Calculated properties

rhombohedral KNa₂Au₃AsP [R3m] was studied in PBEsol+D3(BJ) (remark: doubtful: it includes the strain energy of another functional's geometry), where its KNa₂Au₃As₂–KNa₂Au₃P₂ mixing energy (R-3m endmembers as reference) equals 0.833 meV/atom.